First-principles data

crystal, space group, case, method, remark, result
Mo monomer at an A step (square microfacet) on Ir(111), -, -, RPBE, the same calculation in r2SCAN+rVV10 missed its lab check on barriers, "hopping barrier on the upper terrace 0.567 eV; hopping barrier along the step's foot 1.179 eV; barrier for descending the step by a hop, from its upper edge 0.898 eV; Ehrlich-Schwoebel barrier by a hop (descent saddle less terrace saddle) 0.207 eV; barrier for descending the step by exchange, from its upper edge 0.576 eV; Ehrlich-Schwoebel barrier by exchange (descent saddle less terrace saddle) -0.115 eV"
F at the grain boundary of a Σ13 (431)[1̄11] symmetric tilt bicrystal of bcc Mo, -, "interstitial, 0.99 solute atoms per nm²", DFT (r2SCAN), -, "shortest F-Mo distance 2.14 Å; Bader charge of the F solute -0.82 e; expansion normal to the boundary, relative to the clean one 0.07 Å"
pristine (100) surface of TiN, -, "reaction MoO2Br2 → MoO2Br* + Br* at a full inhibitor layer of bis(dimethylamino)dimethylsilane (bound by SiMe2(NMe2)2 → SiC4H12N* + C2H6N*; 1.1 per nm²), less one molecule per cell,, 1.78 nm² cell, gas at 10 Pa", transition-state theory on rev-vdW-DF2//r2SCAN+rVV10, "not checked against measurements; its electronic state is in doubt; the product can fall back, so it assumes a further step that takes 1 s; with estimated vibrations", "log10 of the net rate per site in s⁻¹, ignoring competing reactions (250 °C) -4.7; log10 of the net rate per site in s⁻¹, ignoring competing reactions (400 °C) -3.4; log10 of the net rate per site in s⁻¹, ignoring competing reactions (550 °C) -2.6"
"p(2×2)-reconstructed Si(100) slab (initially adsorbate-free, tilted dimers) with Cl added at a surface density of 5.1 nm⁻²", -, "recoil ejection of Cl from the surface, kick along the outward normal to the Cl atom, which has 1 Cl-Si bond to the surface and is outermost, 1.18 nm² cell at 0 K", DFT (r2SCAN), Bader's method divides the host's own bonds unreliably, mean Bader charge of the Si bonded to it (before the kick) 0.70 e
amorphous oxide with a metal composition of In:Ga:Zn = 5:1:6, -, "In atom (bonded to 6 O at 2.08 to 2.46 Å), defect-free, quenched sample 4", r2SCAN with semicore states, "such values missed their lab check, which had only other elements; a learned potential made the glass", quadrupole coupling C_Q of ¹¹⁵In -167 MHz
tungsten monocarbide, P6̄m2, interstitial Cu (Cuᵢ) diffusion, DFT (r2SCAN), not checked against measurements, migration barrier (within the (001) plane) 3.95 eV; upper bound on the migration barrier (in all three dimensions) 5.60 eV; solution energy at the highest saddle (against bulk Cu) 10.33 eV
a free-standing (010) film of 6 cation layers cut from monoclinic (P21/c) Hf0.5Zr0.5O2, -, "Hf and Zr in alternate planes, with 1 × (O replaced by NH) on each face per 27 Å² cell", one-shot HSE06 on r2SCAN+rVV10 orbitals and geometries, not checked against measurements, "surface energy (mean of both faces, relative to the crystal and free NH3 and H2O at 0 K) 2.02 J/m2; energy relative to the bulk monoclinic (P21/c) phase and free NH3 and H2O at 0 K 556.6 meV per cation; energy change from the bare film (per O replaced by NH, taking up NH3 and giving off H2O, negative if favorable) 1.092 eV"
C₂H₆/fluorinated m-ZrO₂(1̄11) (18.0 F nm⁻²), -, "coverage 0.75 per nm², intact", HSE06-D3//r2SCAN+rVV10, "not checked against measurements; the surface is metastable, as it has a lower form", adsorption energy (negative if bound) -0.29 eV
monoclinic hafnium(IV) oxide, -, "Ir at an interstitial site (Irᵢ), net spin 1 μB at charge 0 and 0 μB at charge -1, in a metastable form at charge -1", hybrid DFT (HSE06), "one charge is never the lowest (negative U); the host also self-traps holes; from an extrapolated curve; such barriers missed their lab check, and real ones can be far lower", classical capture barrier from the configuration-coordinate curves (hole capture at charge -1) 2.38 eV
α-PbO₂-type (TiO₂)_8 cell with Mg occupying 1 and Sb occupying 2 of the Ti positions, -, "lowest arrangement found, stress-free, space group C2", r2SCAN+rVV10, not checked against measurements; the α-PbO2-type cell's phonons weren't tested, shortest lattice constant 4.573 Å; middle lattice constant 4.969 Å; longest lattice constant 5.559 Å; volume per formula unit 31.58 Å³; largest displacement from an ideal site 0.14 Å
cobalt disilicide, Fm3̄m, Pt at an interstitial site (Ptᵢ), RPBE on r2SCAN geometries, not checked against measurements; it pushes an atom of Co off its site, solution energy (against bulk Pt) -0.46 eV
gas-phase reaction CoCp(CO) + HOSiH2OSiH2OH → CoH(OSiH2OSiH2OH)Cp(CO), -, second reactant: a molecular model of a pair of neighbouring silanols; surface modeled: silica, ωB97X-D3(BJ), -, "H-O distance (broken bond, in the product) 2.36 Å; H-O Mayer bond order (broken bond, in the product) 0.00; Co-H distance (new bond in the product) 1.44 Å; Co-H Mayer bond order (new bond in the product) 0.83; Co-O distance (new bond in the product) 1.89 Å; Co-O Mayer bond order (new bond in the product) 0.68"
amorphous In-Ga-Zn oxide (In:Ga:Zn = 1:1:4), -, "O atom (bonded to 2 In and 1 Ga; to 3 In and 1 Ga without the defect; 2.18 Å from the defect) at an O vacancy (charge +2; the missing O was bonded to 1 In, 1 Ga and 1 Zn; nearest metals Ga at 1.9 Å, In at 2.1 Å, Zn at 2.3 Å, Zn at 3.2 Å and Zn at 3.3 Å)", LAK on r2SCAN geometries, such values missed their lab check; a learned potential made the glass; includes a lasting rearrangement of the glass, quadrupole coupling C_Q of ¹⁷O 3.95 MHz
CHCHCCHCH* decomposition to CHCHC* + C₂H₂* on an Ni-terminated δ-Ni₂Si(100) slab with axes labelled so that b < a < c, -, -, harmonic transition-state theory on rev-vdW-DF2, this method missed its lab check on barriers, "log10 of the forward rate constant in s⁻¹ (200 °C) -1.2; log10 of the forward rate constant in s⁻¹ (300 °C) 1.3; log10 of the forward rate constant in s⁻¹ (400 °C) 3.0; log10 of the backward rate constant in s⁻¹ (300 °C, per site at unit coverages) 4.8"
amorphous In-Ga-Zn oxide (In:Ga:Zn = 10:1:1), -, "O atom (bonded to 4 In; to 3 In without the defect; 3.87 Å from the defect) at an O vacancy (charge +2; the missing O was bonded to 2 In and 1 Zn; nearest metals In at 2.1 Å, Zn at 2.2 Å, In at 2.6 Å, In at 3.3 Å and In at 3.4 Å)", DFT (r2SCAN), such values missed their lab check; a learned potential made the glass, quadrupole coupling C_Q of ¹⁷O 3.82 MHz; field-gradient asymmetry η 0.64
isolated neutral Ca–Sn diatomic system, -, "lowest electronic state found, classical scattering by the repulsive part of the potential, by centre-of-mass energy", scalar-relativistic MP2, not checked against measurements, momentum-transfer cross section (at 100 eV) 4.70 Å²; momentum-transfer cross section (at 300 eV) 2.76 Å²; momentum-transfer cross section (at 1000 eV) 1.42 Å²; momentum-transfer cross section (at 3000 eV) 0.709 Å²
Rh₅Ga₂As, Pbam, "r2SCAN structure, axes c < a < b", r2SCAN+SOC, -, "product ρλ of resistivity and mean free path (constant mean free path, along a) 21.2 ×10⁻¹⁶ Ω m²; product ρλ of resistivity and mean free path (constant mean free path, along b) 22.9 ×10⁻¹⁶ Ω m²; product ρλ of resistivity and mean free path (constant mean free path, along c) 14.2 ×10⁻¹⁶ Ω m²; product ρλ of resistivity and mean free path (constant mean free path, from the conductivity's mean over directions) 18.6 ×10⁻¹⁶ Ω m²"
reaction of HF with Ga(OH)₂(H₂O)–PH₂ (model compound for GaP) that cleaves the Ga–P linkage in aqueous solution, -, "1 further explicit water, etchant at 1 mol/L, a path on which the metal first binds the new group", LC-ωPBE-D3(BJ)/SMD//B3LYP-D4, "this method missed its lab check; the change with temperature is unreliable; the metal has fewer neighbors than in many solids, so may react far more easily than its film; the metal may hold too few waters; ωB97M-V's barriers on metals are below measured ones", "log10 of the Eyring rate per bond in s⁻¹ (80 °C, 1 mol/L of etchant) 4.6"
gallium monoarsenide, P6₃mc, inversion domain boundary of the type IDB* on (10-10), DFT (r2SCAN), not checked against measurements, fault energy 212 mJ/m²
"Cu (111), bare", -, "reaction Hf(NMe2)4 → Hf(NMe2)3* + NMe2* (Hf(NMe2)4 = tetrakis(dimethylamido)hafnium) at a full inhibitor layer of pivalic acid (bound by tBuCOOH → C5H9O2* + ½ H2; 3.4 per nm²), 1.48 nm² cell", r2SCAN+rVV10, "an unconfirmed saddle; the inhibitors move aside, over an unknown barrier", Bader charge of the reacting Cu atom at the transition state 0.22 e; Bader charge of the reacting Hf atom at the transition state 2.35 e; Bader charge of the reacting N atom at the transition state -1.11 e
"La,Ce-codoped t-HfO₂ (P42/nmc) with 6.25% La and 3.12% Ce on the cation sublattice and 1.56% of O sites vacant for charge compensation", -, "stress-free, one quasi-random Hf29La2CeO63 cell", r2SCAN+rVV10, "not checked against measurements; the tetragonal cell is distorted, and is tetragonal only on average", mean optical permittivity 4.82
Al₂Lu, Fd3̄m, stoichiometric crystal, RPBE + transition-state theory with r2SCAN vibrations, the same calculation in r2SCAN missed its lab check on diffusion in compounds; a lower path may exist, Arrhenius activation energy at 300 °C of the net-transport (not tracer) diffusivity of Al 2.16 eV; log10 of the net-transport (not tracer) diffusivity of Al in cm²/s at 100 °C -30.2; log10 of the net-transport (not tracer) diffusivity of Al in cm²/s at 300 °C -20.0; log10 of the net-transport (not tracer) diffusivity of Al in cm²/s at 400 °C -17.2
O-vacancy defect near the interface of an amorphous HfO₂ film on amorphous InGa₃Zn₂O₈, -, "1.7 Å into the amorphous InGa3Zn2O8 from interface 2, at a site bonded to 2 Ga + 1 In + 1 Zn", DFT (r2SCAN), one site in one model; one charge is only metastable; the glass itself may hold the carrier; a nearby site is lower; a lower state of another sort isn't counted; not converged with the cell's size; a lower structure may be missing; the same calculation in HSE06 missed its lab check, transition level above valence band of amorphous InGa3Zn2O8 (+2/+1) 2.58 eV
the gas-phase dissociative ionization e⁻ + ReOCl → ReO + Cl⁺ + 2 e⁻, -, -, CCSD(T)//ωB97X-D3(BJ), not checked against measurements; some of this molecule's thresholds have a large triples correction; a ground state's spin is unsure; lacks the spin-orbit correction, thermochemical threshold energy at 0 K 17.41 eV
antipolar orthorhombic (Pbca) Hf0.5Zr0.5O2 with Er on 12.5% of the cation sites and compensating vacancies on 3.12% of the O sites, -, "stress-free, one quasi-random Hf14Zr14Er4O62 cell", DFT (LDA), not checked against measurements, energy relative to the polar Pca21 phase -0.1 meV per formula unit
short-circuited Pt(111)/wurtzite Al₀.₆₇Sc₀.₃₃N(0001)/Pt(111) capacitor, -, "8 cation planes thick, ordered alloy with zigzag chains of the rarer cation, fcc Pt strained to fit the film, abrupt single-domain model, with Al in place of all the outermost cations at its top interface", r2SCAN+rVV10, not checked against measurements, difference between the polarities in the two interfaces' mean electron barrier (polarized up minus down) -0.24 eV; energy difference between the polarities (polarized up minus down) 0.14 J/m²; voltage on the top electrode that makes both polarities equally stable (to first order) -0.07 V
carbon, Fd3̄m, "in uniaxial strain normal to (111), lateral lattice held", DFT (r2SCAN), -, volume change (at 1.2% tensile strain) 1.2 %; volume change (at 3% tensile strain) 3.0 %; volume change (at 6% tensile strain) 6.0 %; volume change (at 9% tensile strain) 9.0 %; volume change (at 12% tensile strain) 12.0 %; volume change (at 12.8% tensile strain) 12.8 %
gaseous ZrCp2⁻, -, "quartet, anion of: bis(cyclopentadienyl)zirconium", ωB97X-D3(BJ), -, Hirshfeld charge on the Zr atom -0.02 e; Hirshfeld charge on each cyclopentadienyl ligand -0.49 e; Hirshfeld spin population on the Zr atom 2.06; Hirshfeld spin population on each cyclopentadienyl ligand 0.47
the reaction CoH* + H* → Co* + H2* on Co/Si-terminated CoSi(100), -, -, r2SCAN+rVV10//rev-vdW-DF2, this method puts whole depositions too far uphill; the energy of spin polarization is rev-vdW-DF2's; the slab's lower magnetic state isn't used, reaction energy (each species adsorbed separately) 0.24 eV
transition state of the gas-phase oxidative addition WCp2 + SiH4 → WH(SiH3)Cp2, -, singlet path, ωB97X-D3(BJ), spin-contaminated, Si-H distance (breaking bond) 1.50 Å; Si-H Mayer bond order (breaking bond) 0.85; W-Si distance (forming bond) 3.57 Å; W-Si Mayer bond order (forming bond) 0.12; W-H distance (forming bond) 2.47 Å; W-H Mayer bond order (forming bond) 0.09
beta-trisilicon tetranitride, -, "Zn-for-Si substitution (ZnSi), net spin 1 μB at charge +1 and 2 μB at charge 0", hybrid DFT (HSE06), "the spin is unsure; a lower electronic state was found; one vibration describes it poorly; from an extrapolated curve; such barriers missed their lab check, and real ones can be far lower", Marcus capture barrier (electron capture at charge +1) 0.37 eV; classical capture barrier from the configuration-coordinate curves (hole capture at charge 0) 0.77 eV; Marcus capture barrier (hole capture at charge 0) 0.85 eV
gas-phase reaction MoCl4 + H2 → MoHCl3 + HCl, -, -, CCSD(T)//PBE0-D3(BJ), not checked against measurements; oxidative addition wasn't searched, "activation enthalpy at 298 K (one step, from separated reactants) 129.5 kJ/mol"